Ta2ZnSO5 (No. 6) (far pair) was studied in MACE-MPA-0 (machine-learned potential), where its E(pair) − E(isolated defects) equals -0.448 eV. a (10-10)-oriented Al2MgB6 surface (No. 191) (13.6 Å film) was studied in r²SCAN, where its surface energy σ equals 2.81 J m-2. Within r²SCAN, an Au atom occupying a Pt lattice site in PtBa3As4 (No. 12) (1 in 5) is found to have a unit-cell edge length a of 7.785 Å, a length of lattice vector b of 16.32 Å, a unit-cell parameter c of 5.115 Å, a mean dopant–neighbour distance over the 4 closest atoms of 2.616 Å and a relative change in mean atomic volume of 0.779 %. Bi substituting for S in PdPt3S4 (P42/m) (1 in 16) was studied in PBEsol+DMFT (remark: doubtful: a reported test of magnetic order or of stability may not show what is said of it), where its largest persistent d-electron local moment in the paramagnet equals 0.035 μ_B and its maximum equal-time d-shell moment equals 0.832 μ_B.